Formula  Symmetry  Method  Result
RbCdAs  P4/nmm  PET-MAD-S 1.6 (machine-learned potential)  elastic stiffness c44 12.32 GPa; isotropic Poisson ratio (VRH) 0.245; polycrystalline longitudinal sound velocity 2.994 km s⁻¹; transverse elastic wave velocity in the polycrystal 1.740 km s⁻¹; Debye temperature ΘD from the average sound velocity 185.7 K
Ca2PdIn  P4/mmm  PET-MAD-S 1.6 (machine-learned potential)  elastic stiffness c44 29.97 GPa; isotropic Poisson ratio (VRH) 0.297; polycrystalline longitudinal sound velocity 3.898 km s⁻¹; transverse elastic wave velocity in the polycrystal 2.095 km s⁻¹; Debye temperature ΘD from the average sound velocity 239.1 K
InGa4P2As3  I-4m2  MACE-MPA-0 (machine-learned potential)  elastic stiffness c44 46.98 GPa; isotropic Poisson ratio (VRH) 0.281; HV (empirical estimate) 5.210 GPa; polycrystalline longitudinal sound velocity 4.878 km s⁻¹; transverse elastic wave velocity in the polycrystal 2.691 km s⁻¹; Debye temperature ΘD from the average sound velocity 310.8 K
MgHf2C  P63/mmc  PET-MAD-S 1.6 (machine-learned potential)  elastic stiffness c44 37.49 GPa; isotropic Poisson ratio (VRH) 0.224
NiAgAl4  P4/mmm  MACE-MPA-0 (machine-learned potential)  elastic stiffness c44 53.42 GPa; isotropic Poisson ratio (VRH) 0.309; polycrystalline longitudinal sound velocity 5.771 km s⁻¹; transverse elastic wave velocity in the polycrystal 3.036 km s⁻¹; Debye temperature ΘD from the average sound velocity 392.8 K
TiTaCN  P31m  PET-OMat-S (machine-learned potential)  elastic stiffness c44 113.2 GPa; isotropic Poisson ratio (VRH) 0.289; polycrystalline longitudinal sound velocity 6.377 km s⁻¹; transverse elastic wave velocity in the polycrystal 3.474 km s⁻¹; Debye temperature ΘD from the average sound velocity 511.1 K
stannite-type AZTS  -  PET-OMAD-S (machine-learned potential)  elastic stiffness c44 27.84 GPa; isotropic Poisson ratio (VRH) 0.360; polycrystalline longitudinal sound velocity 4.271 km s⁻¹; transverse elastic wave velocity in the polycrystal 1.996 km s⁻¹; Debye temperature ΘD from the average sound velocity 237.9 K
Ga5PAs3Sb  R3m  PET-OMat-S (machine-learned potential)  elastic stiffness c44 33.25 GPa; isotropic Poisson ratio (VRH) 0.234; HV (empirical estimate) 5.567 GPa; polycrystalline longitudinal sound velocity 4.638 km s⁻¹; transverse elastic wave velocity in the polycrystal 2.732 km s⁻¹; Debye temperature ΘD from the average sound velocity 310.7 K